{"compound": "UAg2Si2", "space_group": "I4/mmm, no. 139", "method": "PBEsol", "heat of formation [eV/atom]": -0.08}
{"compound": "ZrMo2Mn", "space_group": "F-43m, no. 216", "method": "PET-OMat-S (machine-learned potential)", "heat of formation [eV/atom]": 0.01}
{"compound": "In2B2PAs3", "space_group": "Cm, no. 8", "method": "PBEsol", "heat of formation [eV/atom]": 0.18}
{"compound": "ScAl2BP4", "space_group": "Imm2, no. 44", "method": "r2SCAN", "heat of formation [eV/atom]": -0.30}
{"compound": "CaPbTe2", "space_group": "P4/mmm, no. 123", "method": "r2SCAN", "heat of formation [eV/atom]": -1.21}
{"compound": "VNb2WSe8", "space_group": "Pmm2, no. 25", "method": "HSE06+D3(BJ)", "heat of formation [eV/atom]": -0.86}
{"compound": "Au2ZnSiSeTe3", "space_group": "P1, no. 1", "method": "PET-MAD-S 1.6 (machine-learned potential)", "heat of formation [eV/atom]": -0.13}
{"compound": "PbSi6C3Ge4", "space_group": "R3m, no. 160", "method": "SCAN", "remark": "doubtful: it includes the strain energy of another functional's geometry", "heat of formation [eV/atom]": 0.43}
{"compound": "NaLiZrF6", "space_group": "P312, no. 149", "method": "OFR2", "heat of formation [eV/atom]": -3.37}
{"compound": "Sr2MnN2O8", "space_group": "C2/m, no. 12", "method": "PBEsol", "heat of formation [eV/atom]": -1.32}
{"compound": "Sr3HfFe2O9", "space_group": "P4/mmm, no. 123", "method": "r2SCAN", "heat of formation [eV/atom]": -2.74}
{"compound": "AgCo8", "space_group": "I4/mmm, no. 139", "method": "PBEsol", "heat of formation [eV/atom]": 0.15}
{"compound": "PbSrAsBr", "space_group": "R3m, no. 160", "method": "LDA", "heat of formation [eV/atom]": -1.24}
{"compound": "Nb3VMoC5", "space_group": "Cm", "method": "r2SCAN", "heat of formation [eV/atom]": -0.49}
{"compound": "Ti4PbSiN2", "space_group": "P-6m2", "method": "RPA@r²SCAN", "heat of formation [eV/atom]": -1.03}
{"compound": "W2ZnC", "space_group": "R-3m", "method": "RPA@r²SCAN", "heat of formation [eV/atom]": 0.19}
{"compound": "In2Ga3N2Sb3", "space_group": "R3m, no. 160", "method": "LDA", "remark": "doubtful: it includes the strain energy of another functional's geometry", "heat of formation [eV/atom]": 0.10}
{"compound": "In5N3As2", "space_group": "R3m, no. 160", "method": "PET-OMat-S (machine-learned potential)", "heat of formation [eV/atom]": 0.13}
{"compound": "KRb5Cu2Br4", "space_group": "C2/m, no. 12", "method": "r²SCAN+SOC", "heat of formation [eV/atom]": -1.16}
{"compound": "SnHg4S5", "space_group": "P3m1, no. 156", "method": "PBEsol", "heat of formation [eV/atom]": -0.18}
{"compound": "Pb4ZnSe2Te3", "space_group": "I4mm, no. 107", "method": "r²SCAN+rVV10", "heat of formation [eV/atom]": -0.45}
{"compound": "NaLiTiF6", "space_group": "P312, no. 149", "method": "OFR2", "heat of formation [eV/atom]": -3.21}
{"compound": "TaMoN", "space_group": "P4/nmm, no. 129", "method": "BEEF-vdW", "heat of formation [eV/atom]": -0.71}
{"compound": "AgPtCuAl5", "space_group": "P4mm, no. 99", "method": "RPA@PBEsol", "remark": "doubtful: it includes the strain energy of another functional's geometry", "heat of formation [eV/atom]": -0.28}
{"compound": "Hf6WSi", "space_group": "Pm-3", "method": "SevenNet-0 (machine-learned potential)", "heat of formation [eV/atom]": -0.19}
{"compound": "InAl5NAs5", "space_group": "Pmm2, no. 25", "method": "r²SCAN+rVV10", "remark": "doubtful: it includes the strain energy of another functional's geometry", "heat of formation [eV/atom]": -0.51}
{"compound": "HgCd2S2Se", "space_group": "I4mm, no. 107", "method": "vdW-DF3-opt2", "remark": "doubtful: it includes the strain energy of another functional's geometry", "heat of formation [eV/atom]": -0.39}
{"compound": "PbZnS2", "space_group": "P4/mmm, no. 123", "method": "SOGGA", "heat of formation [eV/atom]": -0.32}
{"compound": "ScTi2Fe3", "space_group": "P4/mmm, no. 123", "method": "SevenNet-l3i5 (machine-learned potential)", "heat of formation [eV/atom]": -0.39}
{"compound": "SbP3Se6", "space_group": "P2_1/m, no. 11", "method": "rev-vdW-DF2", "heat of formation [eV/atom]": -0.04}
{"compound": "CrFeSi2", "space_group": "Fm-3m, no. 225", "method": "PBEsol", "heat of formation [eV/atom]": -0.34}
{"compound": "Na6PNbS8", "space_group": "P-4m2", "method": "SevenNet-l3i5 (machine-learned potential)", "heat of formation [eV/atom]": -0.98}